First-principles data

Calculations on a pair made of a calcium atom occupying an yttrium lattice site and a silicon atom occupying an yttrium lattice site (CaY–SiY) in cubic Y₂O₃ [#206] (charge -1, spin 1/2, on the Y site with 6 O at a mean 2.28 Å and the Y site with 6 O at a mean 2.28 Å, about C1 symmetry, nucleus: Ca with 6 O at 2.27 to 2.71 Å, part of the defect, 6.62 Å from the atom with the most spin) with HSE06 (remark: this charge is never the stable one; the isotropic part lacks core polarization) yield an A_iso(⁴³Ca) of -0.37 MHz and an anisotropic ⁴³Ca hyperfine constant b (A∥ = a + 2b) of -0.02 MHz.

With PBEsol on HSE06 geometries, we obtain for Ca on Zr's site next to Ti on Zr's site in monoclinic ZrO2 [P21/c] (charge -1, spin 1/2, about C1 symmetry, nucleus: Ca with 7 O at 2.20 to 2.56 Å, part of the defect, 4.54 Å from the atom with the most spin) (remark: this charge is never the stable one; the isotropic part lacks core polarization) an A_iso(⁴³Ca) of -3.25 MHz and an anisotropic ⁴³Ca hyperfine constant b (A∥ = a + 2b) of -0.82 MHz.